crystal, space group, system, observed, method, remark, result
trigonal germanium carbide, P3m1, at 2 GPa, -, GW (G0W0 from r2SCAN), -, calculated direct band gap 4.212 eV
Hf2CoMg, F-43m, -, -, HSE06, doubtful: it includes the strain energy of another functional's geometry, enthalpy of formation 0.47 eV atom⁻¹
rhombohedral LuMg₂SbO₆, R3, constrained to the Mg₂ScSbO₆ lattice, -, r2SCAN, -, compression modulus 190 GPa
VPt4Si5, P3m1, +2.4% biaxial strain in the (0001) plane, -, WC, -, density of states N(E) averaged over approximately EF ± 0.2 eV 0.382 states/eV per atom
β-arsenic telluride, -, "(0001) biaxial strain, ε∥ = +2.25%, ε⊥ = 0", unstrained As2Te3 (C2/m): band gap = 1.0 eV (298 K), rev-vdW-DF2, doubtful: the gap is so narrow that the bands may be crossed or inverted, calculated direct band gap 0.047 eV
Sc2TaMn, Imm2, -, -, PET-OMat-S (machine-learned potential), -, lowest zone-center optical phonon frequency (negative if imaginary) 110.0 cm-1
rhombohedral LiTePSe, R3m, -, -, r2SCAN, -, enthalpy of formation -0.28 eV atom⁻¹
tetragonal TiCd₂O₄, P4₃22, -, -, MACE-MPA-0 (machine-learned potential), -, lowest zone-center optical phonon frequency (negative if imaginary) 63.09 cm-1
hexagonal Al₂Mo, P6₄22, -, -, PBEsol, doubtful: the cell is unstable against strain in DFT, c11 258.8 GPa; c12 98.87 GPa; c13 81.24 GPa; c33 354.9 GPa; c44 -95.05 GPa
rhombohedral titanium nitride bromide, R3̄m, "(0001) biaxial strain, ε∥ = +1.5%, ε⊥ = 0", -, r2SCAN+D3(BJ), -, conduction-band effective mass 1.31 m0
trigonal TaTlCsCl₆, P3m1, -, -, LDA, -, calculated band gap 0.00 eV
monoclinic Zr₄Te₅S, C2/m, ε_biax = -1.5% in the (010) plane, -, r2SCAN, doubtful, density of states N(E) averaged over approximately EF ± 0.2 eV 0.349 states/eV per atom